Computed values

compound, space group, method, remark, result
KRhPaS3, Cmcm, r²SCAN, -, centre of gravity of the occupied Pa 5f states with respect to the Fermi energy -1.72 eV; number of 3p electrons per sulfur atom in filled states 4.5; centre of gravity of the occupied S 3p states with respect to the Fermi energy -3.66 eV
Li2PbCeSe4, P2/m, r²SCAN, -, E(VB) − E(VB−1) 0.70 eV
AgPuTeSe, C2/m, r²SCAN+rVV10, -, electron effective mass m_e* along the a direction 6.2 m0; electron effective mass along b 23 m0
C10H10Br2CdN2, Pnnm, r²SCAN+rVV10, -, enthalpy of formation -0.14 eV atom⁻¹
yttrium pentaphosphide, P21/m, r²SCAN, -, electron band mass 0.49 m0
Cs2TlP, Imm2, r²SCAN+rVV10, -, cesium electric field gradient (V_zz) -13.7 ×10²¹ V/m²; η_Q(Cs) 0.03; Cs NQCC (absolute value) 1.13 MHz; highest NQR transition frequency for Cs 0.243 MHz; thallium electric field gradient (V_zz) 68.5 ×10²¹ V/m²; η_Q(Tl) 0.25
Ca6N3Br2Cl, P-3m1, r²SCAN, -, first-order pressure coefficient of the electronic gap -29.2 meV/GPa; calculated band-gap deformation potential dE_g/d ln V 1.81 eV; calculated volume deformation potential of the minimum direct band gap 1.81 eV; bulk modulus (K) 62.0 GPa
K3PtF7, P4/mbm, r²SCAN, -, number of 3p electrons per potassium atom in filled states 6.0; occupied K 3p band center relative to the valence band maximum -10.72 eV; number of 5d electrons per platinum atom in filled states 7.4; occupied Pt 5d band center relative to the valence band maximum -3.24 eV; number of 2p electrons per fluorine atom in filled states 5.6; occupied F 2p band center relative to the valence band maximum -2.89 eV
Na3PtO4, P2/c, HSE06, -, calculated band gap 1.21 eV
Pr9Sb5O5, P4/n, r²SCAN+rVV10, -, mean net atomic charge of Pr from Bader analysis 1.78 e; mean net atomic charge of Sb from Bader analysis -1.77 e; mean net atomic charge of O from Bader analysis -1.43 e
Na3Rh2PuS6, C2/m, HSE06, -, calculated E_g^dir 1.76 eV
ZrTaP, Pnma, r²SCAN, -, enthalpy of formation -1.13 eV atom⁻¹
CuAl2Te3I, Cm, r²SCAN+rVV10, -, enthalpy of formation -0.48 eV atom⁻¹
TiV5C3, C2/m, r²SCAN, -, titanium 3d density of states at the Fermi energy per eV per titanium atom 0.56; vanadium 3d density of states at the Fermi energy per eV per vanadium atom 0.84; carbon 2p density of states at the Fermi energy per eV per carbon atom 0.053
Y4PdZn, F-43m, r²SCAN, -, minimum Y–Pd interatomic distance 2.86 angstrom; smallest zinc–zinc separation d_min 3.10 angstrom; minimum Y–Zn interatomic distance 3.20 angstrom
ScZnIn, P63mc, r²SCAN, -, real permittivity ε′ at 633 nm -1.1; ε_2 at 633 nm 19
Mn3TiO8, R-3m, r²SCAN+U+rVV10, -, V/N 10.7 Å³/atom
Sr4Zn2AlSi5, P-6m2, r²SCAN, -, minimum Al–Si interatomic distance 2.44 angstrom; smallest silicon–silicon separation d_min 2.44 angstrom; minimum Zn–Si interatomic distance 2.44 angstrom; minimum Sr–Si interatomic distance 3.31 angstrom; minimum Sr–Zn interatomic distance 3.32 angstrom
Zr2RuPdSb2, I-42d, r²SCAN, -, minimum Ru–Sb interatomic distance 2.72 angstrom; minimum Zr–Ru interatomic distance 2.72 angstrom; minimum Zr–Pd interatomic distance 2.76 angstrom
Sc2AuZn16, R3m, r²SCAN, -, enthalpy of formation -0.24 eV atom⁻¹
Ca2NbPt4Ge3, P-4m2, r²SCAN, -, volume-normalised absorption cross-section of a small spherical particle in water over 400–700 nm 15 μm²/μm³; volume-normalised absorption cross-section of a small spherical particle in water over 700–1350 nm 6.5 μm²/μm³
LaAcO2Se, I4mm, r²SCAN+SOC, -, valence-band spin splitting 0.00 meV; spin-orbit-induced spin splitting in the conduction band 1 meV; linear spin-splitting coefficient of the conduction band 0.11 eV Å
Rb4CoO4, P42/nmc, r²SCAN+U, -, avg. Bader vol. (Rb) 25.1 Å³; avg. Bader vol. (Co) 8.5 Å³; avg. Bader vol. (O) 18.2 Å³
Ti5NbCo4, P4/mmm, r²SCAN, "metallic, and in good metals electrons carry most of the heat", B/G ratio 2.10; longitudinal sound velocity 6.18 km s⁻¹; shear wave velocity 3.34 km s⁻¹; mean sound speed 3.72 km s⁻¹; θ_Debye 458 K; glass limit of κ_lat 1.2 W/m-K
CaPtP, I41md, r²SCAN, -, free-carrier plasma frequency 3.31 eV; √⟨v_F²⟩ 4.90 ×10⁵ m/s; ρλ 22.8 ×10⁻¹⁶ Ω m²; lowest Drude plasma frequency 2.35 eV; maximum plasma energy ħω_p 3.70 eV; ρλ product along the best axis 18.1 ×10⁻¹⁶ Ω m²
Y3TiGa12, P4/mmm, r²SCAN, -, real permittivity ε′ at 633 nm -9.2; ε_2 at 633 nm 31
Ca3ZnO4, Pmn21, r²SCAN, -, minimum Zn–O interatomic distance 2.04 angstrom; minimum Ca–O interatomic distance 2.16 angstrom
Rb2Hg3Se4, Ibam, r²SCAN+rVV10, -, first-order pressure coefficient of the electronic gap 37.1 meV/GPa; calculated band-gap deformation potential dE_g/d ln V -0.94 eV; calculated volume deformation potential of the minimum direct band gap -0.87 eV; bulk modulus (K) 25.4 GPa
Ti5Ge3, P63/mcm, r²SCAN, -, titanium 3d density of states at the Fermi energy per eV per titanium atom 0.81; germanium 4s density of states at the Fermi energy per eV per germanium atom 0.004; germanium 4p density of states at the Fermi energy per eV per germanium atom 0.057
Ce2Te7O17Cl2, P2/c, r²SCAN, -, calculated lowest direct bandgap including spin-orbit interaction 1.41 eV
BaV13O18, P1, r²SCAN+U, -, enthalpy of formation -2.48 eV atom⁻¹
SrRh2Cu4, I4/mmm, r²SCAN, -, mean net atomic charge of Sr from Bader analysis 1.32 e; mean net atomic charge of Rh from Bader analysis -0.47 e; mean net atomic charge of Cu from Bader analysis -0.09 e